DFT results

At the r2SCAN level, BaCo2Si (P63/mmc) (-3.6% biaxial strain in the (0001) plane) shows a net spin moment of 0.76 μ_B/atom.
At the PBEsol level, Ba3Mn2O5 (Immm) shows a net spin moment of 0.69 μ_B/atom.